Calculated properties

When IrMnSnTi(1 1 0) in F-43m, #216 (6.5 Å thick) is calculated with r2SCAN meta-GGA (remark: doubtful), the largest spin moment on one atom is 4.306 μB.

When WC-type NV in P-6m2, #187 is calculated with PET-MAD-S 1.6 (machine-learned potential), the bulk modulus is 299 GPa. In experiments on NV (B1, Fm-3m), the bulk modulus is 268 GPa (film on MgO substrate, may not reflect bulk value).